We ran r²SCAN+rVV10 shifted to the HSE06 gap on CuInTeS [Cc] and found that its refractive index n (λ → ∞) is 3.04, its high-frequency relative permittivity is 9.24, its optical constant n at 589 nm is 3.54, its static electronic birefringence is 0.097, its birefringence value (Δn) at λ = 589 nm is 0.182 and its optical absorption edge at 1 μm⁻¹ (direct transitions only) is 1.13 eV.

When Cs2MoSCl5 [I4mm] is calculated with r²SCAN+U+rVV10 shifted to the HSE06 gap, the refractive index n (λ → ∞) is 2.03, the high-frequency relative permittivity is 4.10, the optical constant n at 589 nm is 2.23, the static electronic birefringence is 0.326, the birefringence value (Δn) at λ = 589 nm is 0.579 and the optical absorption edge at 1 μm⁻¹ (direct transitions only) is 2.33 eV.

We ran r²SCAN+U shifted to the HSE06 gap on LiCdWF8 [I-4] and found that its refractive index n (λ → ∞) is 1.63, its high-frequency relative permittivity is 2.64, its optical constant n at 589 nm is 1.64, its static electronic birefringence is 0.057, its birefringence value (Δn) at λ = 589 nm is 0.061 and its Abbe's number is 50.

We ran r²SCAN+rVV10 shifted to the HSE06 gap on B3N3H3F3 [R-3c] and found that its refractive index n (λ → ∞) is 1.52, its high-frequency relative permittivity is 2.31, its optical constant n at 589 nm is 1.53, its static electronic birefringence is 0.114, its birefringence value (Δn) at λ = 589 nm is 0.118 and its Abbe's number is 64.

We ran r²SCAN shifted to the HSE06 gap + SOC on RbKMg2Bi2 [P4mm] and found that its refractive index n (λ → ∞) is 3.08, its high-frequency relative permittivity is 9.49, its optical constant n at 589 nm is 3.55, its static electronic birefringence is 0.193, its birefringence value (Δn) at λ = 589 nm is 0.158 and its optical absorption edge at 1 μm⁻¹ (direct transitions only) is 0.65 eV.

When Rb3AuPb4 [Pmmn] is calculated with r²SCAN shifted to the HSE06 gap, the refractive index n (λ → ∞) is 3.68, the high-frequency relative permittivity is 13.5, the optical constant n at 589 nm is 3.67, the static electronic birefringence is 1.229, the birefringence value (Δn) at λ = 589 nm is 0.757 and the optical absorption edge at 1 μm⁻¹ (direct transitions only) is 0.95 eV.

We ran r²SCAN+U shifted to the HSE06 gap on Ag4Mn3O8 [R32] and found that its refractive index n (λ → ∞) is 2.65, its high-frequency relative permittivity is 7.01, its optical constant n at 589 nm is 2.95, its static electronic birefringence is 0.003, its birefringence value (Δn) at λ = 589 nm is 0.007 and its optical absorption edge at 1 μm⁻¹ (direct transitions only) is 2.34 eV.

We ran r²SCAN shifted to the HSE06 gap on Pb2Cd3(SeO3)4I2 [P2/c] and found that its refractive index n (λ → ∞) is 2.03, its high-frequency relative permittivity is 4.13, its optical constant n at 589 nm is 2.10, its static electronic birefringence is 0.117, its birefringence value (Δn) at λ = 589 nm is 0.131 and its Abbe's number is 20.

When Cs2Cu3SnF12 [R-3m] is calculated with r²SCAN shifted to the HSE06 gap, the refractive index n (λ → ∞) is 1.47, the high-frequency relative permittivity is 2.16, the optical constant n at 589 nm is 1.48, the static electronic birefringence is 0.066, the birefringence value (Δn) at λ = 589 nm is 0.073 and the Abbe's number is 62.

When NaSnN [P63mc] is calculated with r²SCAN+rVV10 shifted to the HSE06 gap, the refractive index n (λ → ∞) is 2.67, the high-frequency relative permittivity is 7.10, the optical constant n at 589 nm is 3.04, the static electronic birefringence is 0.347, the birefringence value (Δn) at λ = 589 nm is 0.403 and the optical absorption edge at 1 μm⁻¹ (direct transitions only) is 2.29 eV.

We ran r²SCAN+rVV10 shifted to the HSE06 gap on KAs2 [C2/m] and found that its refractive index n (λ → ∞) is 2.82, its high-frequency relative permittivity is 7.93, its optical constant n at 589 nm is 3.42, its static electronic birefringence is 0.651, its birefringence value (Δn) at λ = 589 nm is 0.959 and its optical absorption edge at 1 μm⁻¹ (direct transitions only) is 1.66 eV.

We ran r²SCAN shifted to the HSE06 gap on CaSO4 [P6222] and found that its refractive index n (λ → ∞) is 1.55, its high-frequency relative permittivity is 2.41, its optical constant n at 589 nm is 1.56, its static electronic birefringence is 0.036, its birefringence value (Δn) at λ = 589 nm is 0.038 and its Abbe's number is 77. As measured, it has a refractive index of 1.505 (soluble anhydrite). As measured, CaSO4 (anhydrite, Cmcm) has an electronic permittivity of 2.5 (polycrystal, optical frequencies) and a size of the birefringence of 0.043 (single crystal, at 589 nm).

When MnSO4 [C2/c] is calculated with r²SCAN+U shifted to the HSE06 gap, the refractive index n (λ → ∞) is 1.63, the high-frequency relative permittivity is 2.65, the optical constant n at 589 nm is 1.64, the static electronic birefringence is 0.062, the birefringence value (Δn) at λ = 589 nm is 0.065 and the Abbe's number is 64.

We ran r²SCAN shifted to the HSE06 gap + SOC on NaAlUO5 [C2/c] and found that its refractive index n (λ → ∞) is 1.88, its high-frequency relative permittivity is 3.52, its optical constant n at 589 nm is 1.92, its static electronic birefringence is 0.053, its birefringence value (Δn) at λ = 589 nm is 0.066 and its Abbe's number is 24.

We ran r²SCAN+rVV10 shifted to the HSE06 gap on Sr2LaPaS6 [R3] and found that its refractive index n (λ → ∞) is 2.28, its high-frequency relative permittivity is 5.19, its optical constant n at 589 nm is 2.41, its static electronic birefringence is 0.013, its birefringence value (Δn) at λ = 589 nm is 0.011 and its Abbe's number is 12.

We ran r²SCAN+rVV10 shifted to the HSE06 gap on AmI2 [P21/c] and found that its refractive index n (λ → ∞) is 2.22, its high-frequency relative permittivity is 4.91, its optical constant n at 589 nm is 2.40, its static electronic birefringence is 0.047, its birefringence value (Δn) at λ = 589 nm is 0.072 and its optical absorption edge at 1 μm⁻¹ (direct transitions only) is 2.51 eV.

When Tl2ScGaCl6 [R-3] is calculated with r²SCAN+rVV10 shifted to the HSE06 gap, the refractive index n (λ → ∞) is 2.02, the high-frequency relative permittivity is 4.09, the optical constant n at 589 nm is 2.10, the static electronic birefringence is 0.037, the birefringence value (Δn) at λ = 589 nm is 0.040 and the Abbe's number is 18.

When IrF4 [P21/c] is calculated with r²SCAN+rVV10 shifted to the HSE06 gap, the refractive index n (λ → ∞) is 2.12, the high-frequency relative permittivity is 4.50, the optical constant n at 589 nm is 2.81, the static electronic birefringence is 0.249, the birefringence value (Δn) at λ = 589 nm is 1.011 and the optical absorption edge at 1 μm⁻¹ (direct transitions only) is 2.05 eV.

We ran r²SCAN+U shifted to the HSE06 gap on Cs4Co3F10 [P-1] and found that its refractive index n (λ → ∞) is 1.53, its high-frequency relative permittivity is 2.35, its optical constant n at 589 nm is 1.54, its static electronic birefringence is 0.004, its birefringence value (Δn) at λ = 589 nm is 0.004 and its Abbe's number is 75.

When NaLi2PdCl6 [P1] is calculated with r²SCAN shifted to the HSE06 gap, the refractive index n (λ → ∞) is 1.98, the high-frequency relative permittivity is 3.91, the optical constant n at 589 nm is 2.02, the static electronic birefringence is 0.089, the birefringence value (Δn) at λ = 589 nm is 0.097 and the optical absorption edge at 1 μm⁻¹ (direct transitions only) is 1.94 eV.

We ran r²SCAN+rVV10 shifted to the HSE06 gap on Ba8AgBi5 [I-4] and found that its refractive index n (λ → ∞) is 3.39, its high-frequency relative permittivity is 11.5, its optical constant n at 589 nm is 4.21, its static electronic birefringence is 0.212, its birefringence value (Δn) at λ = 589 nm is 0.219 and its optical absorption edge at 1 μm⁻¹ (direct transitions only) is 1.23 eV.

We ran r²SCAN+rVV10 shifted to the HSE06 gap on NaAgOsBr6 [P-31c] and found that its refractive index n (λ → ∞) is 2.57, its high-frequency relative permittivity is 6.61, its optical constant n at 589 nm is 2.52, its static electronic birefringence is 0.220, its birefringence value (Δn) at λ = 589 nm is 0.816 and its optical absorption edge at 1 μm⁻¹ (direct transitions only) is 1.32 eV.

When Lu2Br3 [C2/m] is calculated with r²SCAN+rVV10 shifted to the HSE06 gap, the refractive index n (λ → ∞) is 2.48, the high-frequency relative permittivity is 6.16, the optical constant n at 589 nm is 3.05, the static electronic birefringence is 0.052, the birefringence value (Δn) at λ = 589 nm is 0.916 and the optical absorption edge at 1 μm⁻¹ (direct transitions only) is 1.61 eV.

When CaMg2Al6O12 [P-6] is calculated with r²SCAN shifted to the HSE06 gap, the refractive index n (λ → ∞) is 1.73, the high-frequency relative permittivity is 2.99, the optical constant n at 589 nm is 1.74, the static electronic birefringence is 0.012, the birefringence value (Δn) at λ = 589 nm is 0.014 and the Abbe's number is 78.

When Rb3ScCr2Se6 [C2/m] is calculated with r²SCAN+rVV10 shifted to the HSE06 gap, the refractive index n (λ → ∞) is 2.59, the high-frequency relative permittivity is 6.69, the optical constant n at 589 nm is 3.12, the static electronic birefringence is 0.246, the birefringence value (Δn) at λ = 589 nm is 0.638 and the optical absorption edge at 1 μm⁻¹ (direct transitions only) is 2.18 eV.

We ran r²SCAN+rVV10 shifted to the HSE06 gap on Na2SrI2Br2 [C2/m] and found that its refractive index n (λ → ∞) is 1.79, its high-frequency relative permittivity is 3.21, its optical constant n at 589 nm is 1.83, its static electronic birefringence is 0.045, its birefringence value (Δn) at λ = 589 nm is 0.052 and its Abbe's number is 27.

We ran r²SCAN+rVV10 shifted to the HSE06 gap on CsRb2SbSe4 [I-4] and found that its refractive index n (λ → ∞) is 1.98, its high-frequency relative permittivity is 3.90, its optical constant n at 589 nm is 2.09, its static electronic birefringence is 0.034, its birefringence value (Δn) at λ = 589 nm is 0.033 and its optical absorption edge at 1 μm⁻¹ (direct transitions only) is 3.01 eV.

When Bi2(SO4)3 [C2/c] is calculated with r²SCAN shifted to the HSE06 gap + SOC, the refractive index n (λ → ∞) is 1.71, the high-frequency relative permittivity is 2.92, the optical constant n at 589 nm is 1.74, the static electronic birefringence is 0.024, the birefringence value (Δn) at λ = 589 nm is 0.026 and the Abbe's number is 29.

We ran r²SCAN+rVV10 shifted to the HSE06 gap on LiTl2RhCl6 [P-3m1] and found that its refractive index n (λ → ∞) is 2.06, its high-frequency relative permittivity is 4.25, its optical constant n at 589 nm is 2.13, its static electronic birefringence is 0.027, its birefringence value (Δn) at λ = 589 nm is 0.028 and its Abbe's number is 20.

When NaPb2NpO6 [P21/c] is calculated with r²SCAN shifted to the HSE06 gap, the refractive index n (λ → ∞) is 2.24, the high-frequency relative permittivity is 5.02, the optical constant n at 589 nm is 2.37, the static electronic birefringence is 0.137, the birefringence value (Δn) at λ = 589 nm is 0.153 and the optical absorption edge at 1 μm⁻¹ (direct transitions only) is 2.51 eV.

When PtS2 [P63mc] is calculated with r²SCAN+rVV10 shifted to the HSE06 gap, the refractive index n (λ → ∞) is 3.47, the high-frequency relative permittivity is 12.1, the optical constant n at 589 nm is 4.45, the static electronic birefringence is 0.567, the birefringence value (Δn) at λ = 589 nm is 0.648 and the optical absorption edge at 1 μm⁻¹ (direct transitions only) is 1.92 eV.

When BaAg6O4 [Pnna] is calculated with r²SCAN shifted to the HSE06 gap, the refractive index n (λ → ∞) is 2.44, the high-frequency relative permittivity is 5.94, the optical constant n at 589 nm is 2.66, the static electronic birefringence is 0.014, the birefringence value (Δn) at λ = 589 nm is 0.028 and the optical absorption edge at 1 μm⁻¹ (direct transitions only) is 2.43 eV.